First-principles data

Crystal	Symmetry	System	Functional	Result
alpha-aluminum(III) oxide	-	Re_Al defect, charge +1, spin 3/2, about C3 symmetry, nucleus: Al with 6 O at 1.82 to 2.01 Å, 2.87 Å from the atom with the most spin, mean of 3 alike	HSE	quadrupole coupling eQVzz/h of ²⁷Al -2.71 MHz; field-gradient asymmetry η 0.13; net spin on the atom (in its Voronoi cell) 0.004 electrons; net s spin on the atom (in its PAW sphere) 0.002 electrons; net d spin on the atom (in its PAW sphere) 0.001 electrons
wurtzite AlN	P63mc	Re on Al's site, charge +2, spin 1, about C3v symmetry, nucleus: Al with 4 N at 1.85 to 1.97 Å, 3.05 Å from the atom with the most spin, mean of 3 alike	r2SCAN on HSE06 geometries	quadrupole coupling eQVzz/h of ²⁷Al 10.0 MHz; net spin on the atom (in its Voronoi cell) 0.012 electrons